Calculated properties

crystal, space group, method, result, measured
ZrCuSn2, P4/nmm, DFT-PBEsol, density 8.34 g/cm³; states at Fermi level 0.51 per eV per atom, -
heterogenite (cobalt oxyhydroxide), R-3m, r2SCAN+rVV10, density 5.08 g/cm³; energy above competing phases -21 meV/atom; cohesive energy 4.54 eV/atom, "density = 4.92 g/cm³ (NaHF2 type, X-ray density, X-ray powder diffraction)"
tetragonal PbTiO3, P4mm, r2SCAN+rVV10, density 7.96 g/cm³; energy above competing phases -40 meV/atom; cohesive energy 5.91 eV/atom, density = 7.94 g/cm³
KLaHfO4, P-42_1m, DFT-r2SCAN, density 6.30 g/cm³; energy above competing phases -14 meV/atom; cohesive energy 6.57 eV/atom, -
Sr3Sn4Te7, R3, r2SCAN+rVV10, density 5.63 g/cm³; energy above competing phases 46 meV/atom; cohesive energy 3.65 eV/atom, -
ThRhP, P6_3/mmc, DFT-r2SCAN, density 10.29 g/cm³; energy above competing phases -38 meV/atom; cohesive energy 6.37 eV/atom; states at Fermi level 0.26 per eV per atom, -
MnClF, Pmmn, r2SCAN+rVV10, density 3.26 g/cm³; energy above competing phases 55 meV/atom; cohesive energy 4.12 eV/atom, -
Lu2OCl4, P4_2/nnm, DFT-r2SCAN, density 5.23 g/cm³; energy above competing phases 169 meV/atom; cohesive energy 5.13 eV/atom, -
Tb2ErNi2, C2/m, DFT-r2SCAN, density 9.04 g/cm³; energy above competing phases 10 meV/atom; states at Fermi level 0.71 per eV per atom, -
DyPt2Ge2, P4/nmm, DFT-r2SCAN, density 12.64 g/cm³; energy above competing phases 17 meV/atom; states at Fermi level 0.51 per eV per atom, -
ReO2I2, I4/mmm, vdW-DF-cx, density 6.74 g/cm³; states at Fermi level 0.804 per eV per atom, -
YScNi, P-62m, DFT-r2SCAN, density 5.03 g/cm³; energy above competing phases 32 meV/atom; cohesive energy 4.54 eV/atom; states at Fermi level 1.03 per eV per atom, -
epsilon-NiIn, P6/mmm, DFT-r2SCAN, density 8.46 g/cm³; energy above competing phases -33 meV/atom; cohesive energy 3.75 eV/atom; states at Fermi level 0.42 per eV per atom, -
RaYS2, R-3m, DFT-r2SCAN, density 5.81 g/cm³; energy above competing phases 54 meV/atom; cohesive energy 5.09 eV/atom; states at Fermi level 0.40 per eV per atom, -
SrTaSbO6, P312, DFT-r2SCAN, density 6.17 g/cm³; energy above competing phases 54 meV/atom; cohesive energy 5.89 eV/atom, -
MgICl, P-3m1, r2SCAN+rVV10, density 3.69 g/cm³; energy above competing phases 71 meV/atom; cohesive energy 3.16 eV/atom, -
hexagonal gadolinium oxysulfide, P-3m1, DFT-r2SCAN, density 7.33 g/cm³; energy above competing phases -119 meV/atom; cohesive energy 6.76 eV/atom, density = 7.3 g/cm³ (Tb-activated phosphor)
NaTh4Ni4, Pmmn, r2SCAN+rVV10, density 9.56 g/cm³; energy above competing phases 57 meV/atom; cohesive energy 5.41 eV/atom; states at Fermi level 0.84 per eV per atom, -
Ac2BiI2, P-3m1, vdW-DF-cx, density 7.14 g/cm³; energy above competing phases 15 meV/atom; states at Fermi level 0.36 per eV per atom, -
Ra2Ba6Pt3P3, R3, DFT-r2SCAN, density 6.92 g/cm³; energy above competing phases 36 meV/atom; cohesive energy 4.02 eV/atom; states at Fermi level 0.61 per eV per atom, -
BaErCuSe3, Cmcm, DFT-r2SCAN, density 6.57 g/cm³; energy above competing phases -61 meV/atom, -
germanium arsenide, I4mm, r2SCAN+rVV10, density 6.09 g/cm³; energy above competing phases 118 meV/atom; cohesive energy 3.50 eV/atom; states at Fermi level 0.23 per eV per atom, "density = 6.1 g/cm³ (tetragonal high-pressure phase (distorted NaCl), quenched, X-ray density)"
ThFeC2, Amm2, DFT-r2SCAN, density 9.68 g/cm³; energy above competing phases 56 meV/atom; cohesive energy 6.70 eV/atom; states at Fermi level 0.25 per eV per atom, -
ThAl4, Imma, BEEF-vdW, density 5.53 g/cm³; states at Fermi level 0.61 per eV per atom, -
MgGaIO6, P312, r2SCAN+rVV10, density 5.70 g/cm³; energy above competing phases 106 meV/atom; cohesive energy 3.99 eV/atom, -
Th3In, Pm-3m, DFT-PBE, density 11.05 g/cm³; cohesive energy 5.46 eV/atom; states at Fermi level 1.09 per eV per atom, -
K2SiTeO6, R3, DFT-r2SCAN, density 4.05 g/cm³; energy above competing phases 66 meV/atom; cohesive energy 4.50 eV/atom, -
iridium monoboride, Cmcm, DFT-r2SCAN, density 16.32 g/cm³; cohesive energy 6.75 eV/atom; states at Fermi level 0.177 per eV per atom, -
BaZnSbF, P4/nmm, r2SCAN+rVV10, density 6.02 g/cm³; energy above competing phases -27 meV/atom; cohesive energy 3.93 eV/atom, -
Ga2AlAsSe3, Cm, r2SCAN+rVV10, density 4.71 g/cm³; energy above competing phases 28 meV/atom; cohesive energy 3.70 eV/atom, -
BaTh2Au3Si3, P-6m2, DFT-PBE, density 9.81 g/cm³; energy above competing phases 26 meV/atom; cohesive energy 4.88 eV/atom; states at Fermi level 0.52 per eV per atom, -
BaCa(NO3)4, I-4, DFT-r2SCAN, density 2.94 g/cm³; cohesive energy 4.33 eV/atom, -